Computed values

crystal	space group	system	functional	E$_{f}$ [eV]
Hf$_{4}$AgHg	P4/mmm	neutral vacancy on the Hg sublattice (V$_\text{Hg}$), Hg-rich regime	r²SCAN+rVV10	1.6
TlYSe$_{2}$	R$\bar{3}$m	neutral vacancy on the Se sublattice (V$_\text{Se}$), Se-rich regime	DFT (r2SCAN)	4.2
Mg2Ir5BeB2	P4/mbm	neutral Mg vacancy, Mg-rich	DFT (r2SCAN)	3.1
BaAc$_{2}$Te$_{4}$	I$\bar{4}$2d	neutral vacancy on the Te sublattice (V$_\text{Te}$), Te-rich regime	r²SCAN+rVV10	4.1
NaMn$_{3}$O$_{7}$	R$\bar{3}$	neutral vacancy on the O sublattice (V$_\text{O}$), O-rich regime	DFT (r2SCAN)	1.1
Dy5Os2O12	C2/m	neutral O vacancy, O-rich	DFT (r2SCAN)	3.5
ZnH(OH)	P21	neutral Zn vacancy, Zn-rich	r²SCAN+rVV10	1.1
Li$_{3}$Mg$_{2}$NbO$_{6}$	Fddd	neutral vacancy on the O sublattice (V$_\text{O}$), O-rich regime	hybrid DFT (HSE06)	6.7
K$_{2}$PdS	Cmcm	neutral vacancy on the S sublattice (V$_\text{S}$), S-rich regime	DFT (r2SCAN)	4.3
BaPdS	I4/mmm	neutral S vacancy, S-rich	DFT (r2SCAN)	3.8
Mn$_{2}$W$_{3}$N$_{5}$	P$\bar{6}$m2	neutral vacancy on the N sublattice (V$_\text{N}$), N-rich regime	DFT (r2SCAN)	0.9
Cu$_{2}$Ga$_{2}$Te$_{3}$S	C2	neutral vacancy on the Te sublattice (V$_\text{Te}$), Te-rich regime	r²SCAN+rVV10	2.6